r2SCAN meta-GGA gives Cu2Sb-type manganese aluminum germanide in P4/nmm (uniaxial strain ∥ [001]: -2%) a density of electronic states g(E) within roughly 0.2 eV on either side of the Fermi level of 0.327 states/eV per atom, a DOS spin polarization near EF of 43.86 %, a highest spin moment of any atom of 2.564 μ_B, an E_strain of 4.518 meV atom⁻¹ and an axial stress under uniaxial loading (tensile positive) of -5.051 GPa. Measurements on unstrained MnAlGe (Cu2Sb type, P4/nmm) find an ordered moment of 1.7 μB (for Mn, M(I) site).

HSE06 hybrid DFT gives MgLaAg2 in R-3m a density of electronic states g(E) within roughly 0.2 eV on either side of the Fermi level of 0.708 states/eV per atom and a mean carrier speed at the Fermi energy of 5.668 10⁵ m/s.